{"compound": "θ-TaN(0001), with a full layer of NH in the places of the next N", "system": "H2 adsorbed, cell footprint 0.89 nm²", "method": "transition-state theory on rev-vdW-DF2//r2SCAN+rVV10", "remark": "not checked against measurements; its electronic state is in doubt", "log10 of the molecular desorption rate constant in s⁻¹ at 350 °C": 13.0, "log10 of the molecular desorption rate constant in s⁻¹ at 450 °C": 12.9}
{"compound": "PbO⁻ + Cl dissociation channel of electron attachment to an isolated PbOCl molecule", "method": "CCSD(T)//ωB97X-D3(BJ)", "remark": "not checked against measurements", "0 K thermochemical threshold energy [eV]": 0.90}
{"compound": "wurtzite AlN with In on 8.33% of the cation sites", "system": "stress-free, one quasi-random Al44In4N48 cell, lowest unconstrained path found for polarization reversal in 48 formula units", "method": "HSE06 on r2SCAN+rVV10 geometries", "calculated VBM–CBM gap (at the transition state) [eV]": 4.46}
{"compound": "a-Al2O3 (7.2 F/nm²)", "system": "C atom (bonded to 3 H and C; one of 2 alike) of intact adsorbed iPrOH, adsorption density 0.90 nm⁻²", "method": "r2SCAN ΔSCF on r2SCAN+rVV10 geometries", "remark": "its lab check passed, but had no case like this; one small patch, and a learned potential made the glass; the surface is metastable, as it has a lower form", "C 1s BE (vs. E_vac of the adsorbate-free surface, one-point calibration to experiment) [eV]": 291.51}
{"compound": "the gas-phase dissociation TiHF3 → TiF3 + H", "method": "PBE0-D3(BJ)//ωB97X-D3(BJ)", "remark": "not checked against measurements", "bond dissociation energy (BDE) at 0 K [eV]": 2.26}
{"compound": "amorphous Si3N4 with 4.3 NH2 and 4.3 NH per nm²", "system": "reaction [C2H3O2]* + Ru(tmm)(CO)3 → [C2H3O2]Ru(tmm)(CO)2* + CO (Ru(tmm)(CO)3 = tricarbonyl(trimethylenemethane)ruthenium) at a full inhibitor layer of acetic acid (bound by AcOH + NH2* → C2H3O2* + NH3; 4.3 per nm²), 1.16 nm² cell", "method": "optB88-vdW//r2SCAN+rVV10", "remark": "not checked against measurements; its edge-sharing tetrahedra may be unusually reactive; one patch of a glass that a learned potential made; the slab has a lower form", "final-state energy with products adsorbed, relative to reactants at infinite separation [eV]": 0.60, "ΔE_rxn (separated reactants → separated products) [eV]": 0.77}
{"compound": "Ta4N3", "space_group": "I4/mmm", "system": "interstitial Al, an ordered alloy", "method": "DFT-r2SCAN", "Bader charge on Al [e]": 0.86, "magnetic moment on the Al atom [Bohr magnetons]": 0.0, "V_rel [Å3]": 14.3, "shortest Al-Ta interatomic distance [angstrom]": 2.35}
{"compound": "amorphous ternary oxide containing indium and zinc in a mole ratio of 1 to 1", "system": "O atom (bonded to 2 In and 1 Zn; 3.25 Å from the defect) at an O vacancy (charge 0; the missing O was bonded to 2 In and 1 Zn; nearest metals In at 1.7 Å, Zn at 2.0 Å, In at 2.2 Å, In at 3.1 Å and Zn at 3.8 Å)", "method": "DFT-r2SCAN", "remark": "such values missed their lab check; a learned potential made the glass", "C_Q (e²qQ/h) of ¹⁷O [MHz]": 2.65, "EFG tensor asymmetry": 0.26}
{"compound": "H interstitial in 2:3:1 (In:Ga:Zn) amorphous In-Ga-Zn oxide", "system": "sample average", "method": "DFT-r2SCAN", "remark": "a learned potential made the glass; not checked against measurements; the RPA puts such levels lower in energy; some of its traps are shallow in r2SCAN, and may ionise in a larger cell", "defect level +1/-1 below EC (positive = below the CBM), with each charge state at its minimum-energy site [eV]": -0.73}
{"compound": "isolated Se atom on unsupported monolayer WS2 (1H phase) with one upper-surface S vacancy", "method": "transition-state theory on r2SCAN+rVV10", "remark": "not checked against measurements; bonds of the sheet break open; the guest pulls one of the sheet's atoms from its place; the atom probably desorbs more easily than it passes; rough, by a factor of ten or more; no tunnelling", "log10 of the rate of crossing the barrier through the sheet in s⁻¹ (from where it lands from above, 25 °C)": -128.7, "log10 of the prefactor for crossing the barrier through the sheet in s⁻¹ (from where it lands from above, 25 °C)": 12.4, "log10 of the rate of crossing the barrier through the sheet in s⁻¹ (from where it lands from above, 400 °C)": -50.1, "log10 of the prefactor for crossing the barrier through the sheet in s⁻¹ (from where it lands from above, 400 °C)": 12.4}
{"compound": "AlMe2Cl adsorbed on GaN(0001), with three F for every four top Ga atoms", "system": "molecular adsorption, coverage 0.95 nm⁻²", "method": "HSE06-D3//r2SCAN+rVV10", "remark": "not checked against measurements; the slab has an unscreened polarization field; counts from the monomer, though the vapour can be largely dimers; at best metastable, as a reacted form is lower in r2SCAN+rVV10; a bond of the surface opens", "adsorption energy (negative if bound) [eV]": -3.45}
{"compound": "gaseous Cr(CO)2", "system": "name: dicarbonylchromium", "method": "ωB97M-V//ωB97X-D3(BJ)", "remark": "spin-contaminated; a ground state's spin is unsure; lacks the spin-orbit correction", "ΔE for anion relaxation from the neutral equilibrium structure [eV]": -0.14}
{"compound": "initially clean wurtzite-structure ZnO(10-10) after S-for-O substitution at 0.7 nm⁻²", "system": "reaction O(surface) + H2S(g) → S(surface) + H2O(g), simulation cell with a 1.34 nm² cross-section parallel to the surface", "method": "r2SCAN+rVV10", "remark": "not checked against measurements", "mean energy change of the reaction on going from zero to this coverage [eV]": -1.22}
{"compound": "polar orthorhombic hafnium dioxide", "space_group": "Pca21, No. 29", "system": "nearest-neighbor H_i–N_O pair, charge 0, at a 3-fold site of O, C1 symmetry, atom: the defect's H, with 1 N and 2 Hf as neighbours", "method": "DFT-r2SCAN", "H···O distance to the nearest acceptor that the N–H bond points toward [angstrom]": 2.09, "D···A distance (N–H···O, nearest acceptor faced by the bond) [angstrom]": 2.76, "donor–hydrogen–acceptor angle for N–H and the nearest acceptor it faces (O) [deg]": 122}
{"compound": "intermediate of the gas-phase ligand exchange Mo(N(CH3)2)4 + BH3 → MoH(N(CH3)2)3 + BH2N(CH3)2", "system": "singlet spin state, old bonds retained alongside the new", "method": "ωB97X-V", "B–N distance (bond formed in the reaction) [angstrom]": 1.57, "bond order (Mayer) of the B–N bond formed on going from reactants to products": 0.72}
{"compound": "amorphous In-Ga-Zn oxide (In:Ga:Zn = 1:3:6)", "system": "O atom (bonded to 1 In and 3 Zn at 1.94 to 2.13 Å), defect-free, quenched sample 3", "method": "LAK on r2SCAN geometries", "remark": "such values missed their lab check; a learned potential made the glass", "C_Q (e²qQ/h) of ¹⁷O [MHz]": -3.09}
{"compound": "OH elimination from gaseous MoO2(OH)2⁺ yielding MoO2(OH)⁺", "method": "ωB97M-V//ωB97X-D3(BJ)", "remark": "not checked against measurements", "fragmentation energy at 0 K [eV]": 2.75}
{"compound": "(101) surface of α-cristobalite SiO2 with a single-silanol density of 4.9 nm⁻²", "system": "O atom (in C3H9O3Si; bonded to 2 O) of the adsorbed product of the step O-SiMe3* + O3 → O-SiMe2(OOOMe)* (earlier: SiMe3(NMe2) binds at O-H and loses NMe2 as HNMe2), adsorption density 0.61 nm⁻²", "method": "r2SCAN on r2SCAN+rVV10 geometries", "remark": "the product may have lower forms", "Bader charge on O in the ground state [e]": -0.06}
{"compound": "hydrolytic cleavage of the tin–oxygen bond of the SnO2 model compound Sn(OH)2F-OSn(OH)3 by H3O⁺ in aqueous acid", "system": "with 3 extra water molecules treated explicitly, 1 mol L⁻¹ etchant, via hydrolysis", "method": "LC-ωPBE-D3(BJ)/SMD//B3LYP-D4", "remark": "this method missed its lab check; includes the metal's uptake of water; the metal may hold too few waters; forms with a further bridge, which can be much lower, were left out", "G(reactant complex) − G(separated reactants) at 25 °C [kJ mol⁻¹]": -86.8, "relative Gibbs free energy of the Sn–O cleavage TS at 25 °C (separated reactants = 0) [kJ mol⁻¹]": -42.7, "Gibbs free energy of the product complex relative to the separated reactants at 25 °C [kJ mol⁻¹]": -75.9}
{"compound": "decomposition of surface-bound MoO2Cl2 to surface-bound MoOCl2 and O on Mo(110) already carrying 10.7 O adatoms per nm²", "system": "1.12 nm² of surface per periodic cell", "method": "harmonic transition-state theory on RPBE//rev-vdW-DF2", "remark": "the layer rearranges into a higher form than its reference, and a lower one may exist; an adsorbed state may be short-lived; it may split as it lands; the layer has a lower arrangement that the search missed; the barrier may be far too high, as the path may not begin at the reactant's lowest pose; may be too fast, as any rise to the separated fragments isn't counted", "log10 of the forward rate constant in s⁻¹ at 200 °C": 7.3, "log10 of the forward rate constant in s⁻¹ at 300 °C": 8.3, "log10 of the forward rate constant in s⁻¹ at 400 °C": 8.9}
{"compound": "all-amorphous ZrO2-on-Al2O3 stack", "system": "O atom (bonded to 4 Al at 1.79 to 2.06 Å; 4.5 Å from the defect's centre; 4.1 Å into the amorphous Al2O3 from the interface) at an O vacancy (charge 0; 3.1 Å into the amorphous Al2O3 from the interface) in a stack", "method": "r2SCAN ΔSCF on HSE06 geometries", "remark": "atoms' shifts narrowly missed their lab check; one small model of the interface; includes a wider rearrangement of the stack; includes this model's interface dipole", "O 1s XPS peak shift toward higher binding energy from the average position inside the amorphous ZrO2 before the defect is introduced [eV]": 2.05}
{"compound": "amorphous In-Ga oxide (In:Ga = 3:1)", "system": "In atom (bonded to 5 O; 2.63 Å from the defect) at an O vacancy holding one H (charge -1; as H on metal; the missing O was bonded to 3 In and 1 Ga; nearest metals Ga at 1.3 Å, In at 1.7 Å, In at 2.6 Å, In at 2.6 Å and In at 3.7 Å)", "method": "DFT-r2SCAN", "remark": "not checked against measurements; a learned potential made the glass; metals trap two of the electrons, and in HSE06 such forms are almost never as stable as charge +1; without the cell's charged background, about 0.2 eV higher per unit of positive charge; with the core hole its sign may differ", "In 1s BE shift (initial state only) vs. mean In BE of the defect-free film [eV]": -0.07, "defect-induced initial-state shift in the In 1s binding energy of the same atom [eV]": -0.54}
{"compound": "Dy2O3", "space_group": "Ia-3", "system": "H on O's site", "method": "DD-RSH-CAM", "remark": "the host's gap may be too wide; this method missed its lab check; 4f levels left out", "trap level Et − Ev (+1/-1) [eV]": 5.75, "trap depth Ec − Et (+1/-1) [eV]": 0.98}
{"compound": "hafnium mononitride", "space_group": "Fm-3m, No. 225", "system": "zinc interstitial migration", "method": "DFT-r2SCAN", "remark": "not checked against measurements", "activation energy for migration in three dimensions [eV]": 2.88, "dissolution energy of Zn at the rate-limiting saddle point (reference: bulk zinc) [eV]": 11.05, "relative energy of the true interstitial configuration, referenced to the most stable configuration with the atom on a host site [eV]": 1.86, "diffusion barrier between interstitial sites, excluding paths that rest on a host atom's site [eV]": 1.02}